Calculated properties

1. β-brass (CuZn) (Pm-3m): SCAN (remark: doubtful: it includes the strain energy of another functional's geometry) energy relative to the CuPt type structure -39.94 meV/atom
2. CuNi (Cmmm, #65): MACE-MPA-0 (machine-learned potential) energy relative to the CuPt type structure 52.82 meV/atom
3. CuTa (P4/nmm, #129): DFT (PBEsol) (remark: doubtful: it includes the strain energy of another functional's geometry) energy relative to the CuPt type structure -133.3 meV/atom
4. B2 CuTi, started as P4/mmm: DFT (PBEsol) (remark: doubtful: it includes the strain energy of another functional's geometry) energy relative to the CuPt type structure -143.8 meV/atom